Computed values

According to r2SCAN on r2SCAN+rVV10 geometries, a free-standing (001) slab of monoclinic (P21/c) ZrO$_2$ with 6 cation layers (2×1 cell, bare, doped with 1 Ta for Zr and 1 N for O per 54 Å² cell, dopants in the second cation layer) (remark: not checked against measurements) has an E$_{sol}$ relative to monoclinic TaON (taken up) and monoclinic ZrO$_2$ (given off) of 0.306 eV per Ta and an E$_{vac}$ offset change vs. undoped film (dopant-side face − far face) of 0.27 eV.